{"formula": "Ta", "sg": "Im-3m", "case": "in shear on (123) along [-1-11], other stresses relaxed", "xc": "RPBE", "remark": "not checked against measurements; in r2SCAN an instability sets in before the peak", "engineering shear strain γm corresponding to the stress maximum [%]": 20}
{"formula": "BAs", "sg": "F-43m", "case": "under (001)[100] shear, all other stress components relaxed", "xc": "DFT (PBEsol)", "remark": "not checked against measurements", "engineering shear strain γm corresponding to the stress maximum [%]": 35}
{"formula": "Ge₃N₄", "sg": "P6₃/m", "case": "structure type β-Si₃N₄, shear loading on (01-10) parallel to [0001], other σij = 0", "xc": "DFT (PBEsol)", "remark": "not checked against measurements", "engineering shear strain γm corresponding to the stress maximum [%]": 20.2}
{"formula": "Ru₂Al₃", "sg": "I4/mmm", "case": "Os₂Al₃ structure, sheared on the (010) plane in the [100] direction, all other stresses zero", "xc": "DFT (PBEsol)", "remark": "not checked against measurements; in r2SCAN an instability sets in before the peak", "engineering shear strain γm corresponding to the stress maximum [%]": 29.8}
{"formula": "Ni3Al", "sg": "Pm-3m", "case": "L12 structure, in shear on (111) along [11-2], other stresses relaxed", "xc": "RPBE", "remark": "not checked against measurements; in PBEsol an instability sets in before the peak", "engineering shear strain γm corresponding to the stress maximum [%]": 14}